Calculations on the reaction O-H* + SiMe2(C2H4CF3)(NMe2) → O-SiMe2(C2H4CF3)* + HNMe2 (SiMe2(C2H4CF3)(NMe2) = (dimethylamino)dimethyl(3,3,3-trifluoropropyl)silane) on a-HfO2 slab with 6.7 surface OH per nm² (cell footprint 1.19 nm², gas pressure set to 10 Pa) with transition-state theory on HSE06-D3(BJ)//r2SCAN+rVV10 (remark: r2SCAN+rVV10 missed its lab check on sticking probabilities; a higher saddle may lie on the way; an upper limit; one patch of a glass that a learned potential made) yield a log10 of the net rate per site in s⁻¹ at 150 °C, ignoring competing reactions of -0.3, a log10 of the net rate per site in s⁻¹ at 250 °C, ignoring competing reactions of -0.9, a log10 of the net rate per site in s⁻¹ at 350 °C, ignoring competing reactions of -1.4 and a log10 of the net rate per site in s⁻¹ at 450 °C, ignoring competing reactions of -1.7.
Calculations on the reaction Si(OH)(OtBu)3 → C12H27O4Si* + H* (by O-H scission; Si(OH)(OtBu)3 = tris(tert-butoxy)(hydroxy)silane) at a full inhibitor layer of butanethiol (bound by BuSH → C4H9S* + ½ H2; 6.1 per nm²), less one molecule per cell, on bare Cu(111) (1.48 nm² cell, gas at 10 Pa) with transition-state theory on r2SCAN+rVV10 (remark: not checked against measurements; a surface atom is drawn up, over an unknown barrier; from a constrained structure, not a true saddle; the final products' energy is unknown; the inhibitors move aside, over an unknown barrier; with estimated vibrations) yield a log10 of the net rate per site in s⁻¹ at 150 °C, ignoring competing reactions of -37.0, a log10 of the net rate per site in s⁻¹ at 250 °C, ignoring competing reactions of -30.3 and a log10 of the net rate per site in s⁻¹ at 350 °C, ignoring competing reactions of -25.7.
Calculations on the reaction O-[C3H9Si]* + GaCl3 → O-GaCl2* + [C3H9Si]Cl at a full inhibitor layer of (dimethylamino)trimethylsilane (bound by SiMe3(NMe2) + H* → SiC3H9* + C2H7N; 2.8 per nm²), less one molecule per cell, on a-SiO2 slab with 4.1 surface OH per nm² (cell footprint 1.45 nm², gas pressure set to 10 Pa) with transition-state theory on optB88-vdW//r2SCAN+rVV10 (remark: not checked against measurements; one patch of a glass that a learned potential made; the slab has a lower form; with estimated vibrations) yield a log10 of the net rate per site in s⁻¹ at 150 °C, ignoring competing reactions of -6.2, a log10 of the net rate per site in s⁻¹ at 250 °C, ignoring competing reactions of -5.1 and a log10 of the net rate per site in s⁻¹ at 350 °C, ignoring competing reactions of -4.4.
Calculations on the reaction Mo(CO)6 → MoC6O6(NH2)* (in which the surface's Si-N bond parts, with what it took from the surface in brackets) at a full inhibitor layer of octylphosphonic acid (bound by OctPO3H2 + NH2* → PC8H18O3* + NH3; 4.3 per nm²) on a-Si3N4 slab terminated by NH2 (4.3 nm⁻²) and NH (4.3 nm⁻²) (cell footprint 1.16 nm², gas pressure set to 10 Pa) with transition-state theory on HSE06-D3(BJ)//r2SCAN+rVV10 (remark: not checked against measurements; from a constrained structure, not a true saddle; its edge-sharing tetrahedra may be unusually reactive; one patch of a glass that a learned potential made; other bonds change too; the final products' energy is unknown; the slab has a lower form; with estimated vibrations) yield a log10 of the net rate per site in s⁻¹ at 150 °C, ignoring competing reactions of -94.7, a log10 of the net rate per site in s⁻¹ at 250 °C, ignoring competing reactions of -76.7 and a log10 of the net rate per site in s⁻¹ at 350 °C, ignoring competing reactions of -64.4.
Calculations on the reaction HfCl4 → HfCl3* + Cl* at a full inhibitor layer of CF3C2H4SH (bound by CF3C2H4SH → C3H4SF3* + ½ H2; 5.7 per nm²), less one molecule per cell, on pristine Ru(0001) (cell footprint 1.57 nm², gas pressure set to 10 Pa) with transition-state theory on r2SCAN+rVV10 (remark: not checked against measurements; from a constrained structure, not a true saddle; the inhibitors move aside, over an unknown barrier; the product can fall back, so it assumes a further step that takes 1 s; the reference layer relaxed to a lower form; the top may be a constrained point on the way into the layer; with estimated vibrations) yield a log10 of the net rate per site in s⁻¹ at 150 °C, ignoring competing reactions of -6.0, a log10 of the net rate per site in s⁻¹ at 250 °C, ignoring competing reactions of -6.7 and a log10 of the net rate per site in s⁻¹ at 350 °C, ignoring competing reactions of -7.7.
Calculations on the reaction [C4H9S]* + ZrCp(NMe2)3 → NMe2* + [C4H9S]Zr(C5H5)(NMe2)2 (ZrCp(NMe2)3 = (cyclopentadienyl)tris(dimethylamido)zirconium) at a full inhibitor layer of butanethiol (bound by BuSH → C4H9S* + ½ H2; 5.6 per nm²), less one molecule per cell, on TiN (100), bare (cell footprint 1.78 nm², gas pressure set to 10 Pa) with transition-state theory on optB88-vdW//r2SCAN+rVV10 (remark: not checked against measurements; from a constrained structure, not a true saddle; its electronic state is in doubt; the final products' energy is unknown; the reference layer relaxed to a lower form; with estimated vibrations) yield a log10 of the net rate per site in s⁻¹ at 150 °C, ignoring competing reactions of -55.6, a log10 of the net rate per site in s⁻¹ at 250 °C, ignoring competing reactions of -46.4 and a log10 of the net rate per site in s⁻¹ at 350 °C, ignoring competing reactions of -40.0.
Calculations on the reaction MoF6 → MoF4* + F* + F* at a full inhibitor layer of pyridine (bound by pyridine → C5H4N* + ½ H2; 4.6 per nm²) on pristine Mo(110) (cell footprint 1.54 nm², gas pressure set to 10 Pa) with transition-state theory on optB88-vdW//r2SCAN+rVV10 (remark: not checked against measurements; each molecule is taken to wait as the bound ion; from a constrained structure, not a true saddle; the adsorbed precursor is ionized, so this holds only at about one per cell; the inhibitors move aside, over an unknown barrier; the product can fall back, so it assumes a further step that takes 1 s; the top may be a constrained point on the way into the layer; with estimated vibrations) yield a log10 of the net rate per site in s⁻¹ at 250 °C, ignoring competing reactions of -4.5, a log10 of the net rate per site in s⁻¹ at 400 °C, ignoring competing reactions of -3.7 and a log10 of the net rate per site in s⁻¹ at 550 °C, ignoring competing reactions of -3.2.
Calculations on the reaction C11H19O2* + H2 → Hthd + H* at a full inhibitor layer of 2,2,6,6-tetramethyl-3,5-heptanedione (enol) (bound by Hthd + OH* → C11H19O2* + H2O; 1.8 per nm²) on a-Al2O3 slab with 7.2 surface OH per nm² (cell footprint 1.11 nm², gas pressure set to 10 Pa) with transition-state theory on ωB97M-V//r2SCAN+rVV10 (remark: r2SCAN+rVV10 missed its lab check on layers' densities and losses; a higher saddle may lie on the way; crowded by its periodic images; one patch of a glass that a learned potential made; the slab has a lower form) yield a log10 of the net rate per site in s⁻¹ at 150 °C, ignoring competing reactions of -23.9, a log10 of the net rate per site in s⁻¹ at 250 °C, ignoring competing reactions of -17.8, a log10 of the net rate per site in s⁻¹ at 350 °C, ignoring competing reactions of -14.0 and a log10 of the net rate per site in s⁻¹ at 450 °C, ignoring competing reactions of -11.6.